At the HSE06 level, a S–vacancy defect pair (S_{O}–Va_{O}) in monoclinic hafnium(IV) oxide (3-fold Hf-coordinated O site (mean distance 2.08 Å) and 3-fold Hf-coordinated O site (mean distance 2.08 Å), total magnetic moment 1 μB for q = +3 and 0 μB for q = +2, metastable configuration for q = +3) (remark: it has rearranged away from the named sites; one charge is never the lowest (negative U); the host also self-traps holes; such energies were too low in their lab check) shows a vertical photoionisation energy for hole release from charge state +3 of 1.98 eV. At the DD-PBE0 on HSE06 geometries level, Si on Hf's site next to a vacancy of Hf in HfSiO4 (I41/amd) (charge 0, spin 1, about C1 symmetry, nucleus: Si with 4 O at 1.61 to 1.70 Å, 1.7 Å from the atom with the most spin) (remark: the isotropic part lacks core polarization) shows an A_iso(²⁹Si) of 16.3 MHz and an anisotropic part b of the silicon-29 hyperfine interaction (where A∥ = a + 2b) of -0.54 MHz. At the ωB97X-D3(BJ) level, gaseous V(NtBu)Br3⁺ (doublet, cation of: tribromo(tert-butylimido)vanadium) shows a Hirshfeld charge on V of 0.34 e, a Hirshfeld charge of the tert-butylimido group of 0.36 e, a least positive Hirshfeld partial charge among the bromine atoms of 0.07 e, a highest net charge on an individual bromine atom from Hirshfeld population analysis of 0.17 e, an unpaired spin population on vanadium from Hirshfeld analysis of -0.10 and a NtBu spin population (Hirshfeld) of 0.73. At the r2SCAN ΔSCF on r2SCAN+rVV10 geometries level, a C atom (in C3H8O2V; bonded to H, O and 2 C) of the adsorbed product of the step O-VO(OiPr)2* → O-VHO(OiPr)* + Me2C=O (earlier: VO(OiPr)3 binds at O-H and loses OiPr as iPrOH) on α-cristobalite SiO2(101) slab with single (Q3) silanols at a coverage of 4.9 nm⁻² (adsorbed at an areal density of 0.61/nm²) (remark: not checked against measurements; the product may have lower forms) shows a core-level C 1s binding-energy shift (relative to C bonded to H, O and 2 C in gaseous VO(OiPr)3) of 0.23 eV, an initial-state part of the C 1s shift (relative to C bonded to H, O and 2 C in gaseous VO(OiPr)3) of 0.71 eV and a final-state (screening) part of the C 1s shift (relative to C bonded to H, O and 2 C in gaseous VO(OiPr)3) of -0.48 eV. According to HSE06 on r2SCAN+rVV10 geometries, Pca2₁ Hf0.75Zr0.25O2 with 6.25% Sc on cation sites, compensated by vacancies on 1.56% of O sites (zero pressure, single Hf23Zr7Sc2O63 SQS realization, uniform (no nucleation or domain walls) switching via Pbcm with through-plane O displacement past the cations) (remark: not checked against measurements) has a barrier height for polarization switching of 186.4 meV per formula unit. According to r2SCAN ΔSCF on r2SCAN+rVV10 geometries, a surface N atom (bonded to H and 2 Si; 0.3 Å below the adsorbate-free surface's top heavy atom) beside reacted SiH(NMe2)3 (split into C6H18N3Si (on N and Si) and H (on N)) on bare (0001) β-Si3N4 (adsorbed at an areal density of 0.67/nm²) (remark: its lab check passed, but had no case like this; the surface is metastable, as it has a lower form; other products may be lower) has a binding energy Eb of the nitrogen 1s level with respect to the vacuum level of the surface without adsorbates (calibrated to one measured line) of 403.60 eV, a N 1s BE shift from the substrate signal of 0.97 eV, a N 1s BE shift from the substrate line (initial-state part only) of 0.54 eV and a final-state contribution to the N 1s core-level shift relative to the substrate peak of 0.43 eV. At the detailed balance with unit sticking on RPBE//rev-vdW-DF2 level, AlH2Cl adsorbed on the (10-11) facet of Ni2Al3 with Al as the terminating layer (remark: the same calculation in rev-vdW-DF2 missed its lab check on binding energies) shows a log10(k_des/s⁻¹) at 200 °C of -1.6, a log10(k_des/s⁻¹) at 300 °C of 1.6 and a log10(k_des/s⁻¹) at 400 °C of 3.8. According to RPBE//rev-vdW-DF2, the reaction HfCp2Cl2* + Si* → HfCp2Cl* + SiCl* on Si-terminated HfSi(210) (axes b < c < a) (remark: only an estimate, as no saddle converged; the top lies below the separated reactants or products) has an energy barrier measured from the isolated adsorbed reactants of 0.80 eV. At the RPBE//rev-vdW-DF2 level, the reaction Al(CH3CH(CH2)CH3)2I* → Al(CH3CH(CH2)CH3)2* + I* on Al/Cu-terminated η2-CuAl(001) (axes b < c < a) shows an intrinsic activation energy of the surface step, from the adsorbed reactant of 0.26 eV and an ETS relative to the gas-phase reactant of -0.13 eV. At the DD-PBE0 + transition-state theory with r2SCAN prefactors level, amorphous indium gallium zinc oxide (In:Ga:Zn = 4:1:1 in atomic ratio) with interstitial hydrogen (S7 (174-atom structural model)) (remark: a learned potential made the glass; the activation energy is too high, to judge by measurements; corrected for the glass's own relaxation) shows an Ea of defect diffusion in charge state +1, 100–400 °C of 0.90 eV and a log₁₀(D₀ / cm² s⁻¹) for charge state +1, 100–400 °C of -1.9. According to rev-vdW-DF2, the reaction Ru(C2H5)Cl(CO)3* → Ru(C2H4)Cl(CO)3* + H* on Al/Ru-terminated RuAl(110) (remark: this method puts whole depositions too far uphill; a ligand is bound by another atom than usual) has a ΔEr (each adsorbed species calculated separately) of -0.38 eV. At the r2SCAN+rVV10 level, a free-standing (110) film of 6 cation layers cut from tetragonal (P42/nmc) ZrO2 (indexed on a 3.6 × 3.6 × 5.2 Å cell, with 1 × (3 O replaced by 2 N) on each face per 26 Å² cell) (remark: not checked against measurements; it may have no barrier to the lower form; only metastable) shows a mean d(M–N_4c) at the surface of 2.21 Å, a ⟨q_Bader⟩ of surface N_4c of -1.72 e, a mean d(M–O_2c) at the surface of 2.03 Å and a ⟨q_Bader⟩ of surface O_2c of -1.29 e. According to G0W0@ωB97X-D3(BJ)//ωB97X-D3(BJ), gaseous BH2(vinyl) (name: vinylborane) (remark: not checked against measurements) has an electron binding energy of occupied level 7, numbered downward from the highest with degenerate levels taken together of 24.8 eV. At the HSE06 level, a Hf–Hf defect pair (Hf_{Al}–Hf_{Al}) in θ-aluminum(III) oxide (ground-state configuration in each charge state) (remark: the supercell may bias an open shell's anisotropy; not checked against measurements) shows a ΔE_form at ε_vol = -1.5% (hydrostatic), q = +1, EF at VBM of 430 meV, a ΔE_form at ε_vol = +1.5% (hydrostatic), q = +1, EF at VBM of -419 meV, a formation enthalpy change of the defect in charge state +1 with -2% equibiaxial strain in the (001) plane, Fermi energy at the valence-band edge of 713 meV, a formation enthalpy change of the defect in charge state +1 with +2% equibiaxial strain in the (001) plane, Fermi energy at the valence-band edge of -755 meV, a change in defect formation energy at -1% strain under uniaxial stress along [100], charge state +1, Fermi level at the VBM of 95 meV and a change in defect formation energy at +1% strain under uniaxial stress along [100], charge state +1, Fermi level at the VBM of -98 meV. At the RPBE ΔSCF on r2SCAN+rVV10 geometries level, a surface Ir atom (bonded to 9 Ir, and to Cl of the adsorbate; 1.2 Å below the adsorbate-free surface's top heavy atom) beside intact adsorbed SiMeCl3 on Ir(111)-(2×2)-O (θ = 1/4, fcc sites) (adsorbed at an areal density of 0.98/nm²) (remark: its lab check passed, but had no case like this; at best metastable, as a reacted form is lower) shows an Ir 4f7/2 core-level binding energy relative to EF (calibrated against one experimental peak) of 60.26 eV and an Ir 4f7/2 BE shift from the substrate signal of -0.54 eV. According to harmonic transition-state theory on r2SCAN+rVV10//rev-vdW-DF2, the reaction RuO(cymene)* → Ru(cymene)* + O* on Ru(10-11) (cymene: p-cymene) (remark: the same calculation in rev-vdW-DF2 missed its lab check on barriers) has a common logarithm of the rate constant of the back reaction in s⁻¹ per site, at 300 °C and unit coverages of 7.3.